First-principles data

r²SCAN predicts that IrSn2 [Cmce] has a ħω_p (intraband, unscreened) of 4.04 eV, a minimum unscreened plasma energy over polarizations of 2.03 eV, a ħω of the lowest plasmon of 16.52 eV, an α_s (opaque sample) of 47 %, a fraction of daylight transmitted by a 10-nm-thick film of 32 % and a width of the hyperbolic region of 0.00 eV.